Within DFT (r2SCAN), Ni2Zn (space group C2/m) is found to have a mean Bader charge (Ni) of -0.13 e and a mean Bader charge (Zn) of 0.27 e.

Within DFT (r2SCAN), Ag2InF6 (space group P4_2/mnm) is found to have a mean Bader charge (Ag) of 1.09 e, a mean Bader charge (In) of 2.19 e and a mean Bader charge (F) of -0.73 e.